When MoW6 [#148] (biaxial ε_∥ = +4.5%, (0001) plane) is calculated with MACE-MPA-0 (machine-learned potential), the energy relative to the unstrained cell is 93.69 meV/atom and the mean in-plane stress, positive in tension is 19.35 GPa.